DFT results

DFT-r2SCAN run on Mn2FeGe3 [Cmmm] finished: field gradient Vzz (Mn) = -5.55 ×10²¹ V/m², field gradient's asymmetry (Mn) = 0.78, quadrupole coupling size (Mn) = 44.3 MHz, highest NQR line (Mn) = 12.1 MHz, field gradient Vzz (Fe) = -4.54 ×10²¹ V/m², field gradient's asymmetry (Fe) = 0.00
DFT-r2SCAN run on YFe4Si2 [Pnnm] finished: shear modulus = 75.9 GPa, Young's modulus = 192 GPa, Poisson ratio = 0.26, density = 6.14 g/cm³, hydrostatic bulk modulus = 134 GPa, universal anisotropy index = 0.74
r2SCAN+rVV10 run on KTl3U2Te6 [C2/m] finished: mean Bader charge (K) = 0.77 e, mean Bader charge (Tl) = 0.49 e, mean Bader charge (U) = 1.75 e, mean Bader charge (Te) = -0.95 e
DFT-r2SCAN run on Ag3AmS3 [R-3] finished: states at the Fermi level = 0.45 per eV per atom
DFT-r2SCAN run on ternary skutterudite Ge3Ir2S3 [R-3] finished: electron density of states mass = 4.3 m_e, effective density of conduction states at 300 K = 2.2e+20 per cm³, distance to the next conduction band = 0.00 eV, hole mass = 0.22 m_e, hole density of states mass = 0.21 m_e, effective density of valence states at 300 K = 2.4e+18 per cm³
r2SCAN+rVV10 run on C13H14Cl2CoN2 [Imm2] finished: mean electron effective mass = 27.00 m_e
DFT-r2SCAN run on Y3Mg3Pd2Pt [P-62m] (remark: metallic, and in good metals electrons carry most of the heat) finished: bulk over shear modulus = 3.55, longitudinal sound speed = 4.15 km/s, transverse sound speed = 1.88 km/s, mean sound speed = 2.12 km/s, Debye temperature = 227 K, minimum lattice thermal conductivity = 0.57 W/(m K)
r2SCAN+rVV10 run on C18H16Cl2N2O2 [P-1] finished: mean Bader basin volume (C) = 9.3 Å³, mean Bader basin volume (H) = 5.3 Å³, mean Bader basin volume (O) = 17.0 Å³, mean Bader basin volume (N) = 17.8 Å³, mean Bader basin volume (Cl) = 30.4 Å³
DFT-r2SCAN run on Ca2RuInN [P4/mmm] finished: shear modulus = 48.9 GPa, Young's modulus = 123 GPa, Poisson ratio = 0.26, density = 5.27 g/cm³, hydrostatic bulk modulus = 72.8 GPa, universal anisotropy index = 3.3
r2SCAN+rVV10 run on RbBiSeS [R3m] finished: field gradient Vzz (Rb) = -5.22 ×10²¹ V/m², field gradient's asymmetry (Rb) = 0.00, quadrupole coupling size (Rb) = 16.9 MHz, highest NQR line (Rb) = 8.43 MHz, field gradient Vzz (Bi) = 1.53 ×10²¹ V/m², field gradient's asymmetry (Bi) = 0.00
DFT-r2SCAN run on YZr2Si2 [P4/mbm] finished: permittivity at 633 nm (ε1) = 4.3, permittivity at 633 nm (ε2) = 20
DFT-r2SCAN run on CsMn4As3 [P4/mmm] finished: volume = 23.8 Å³/atom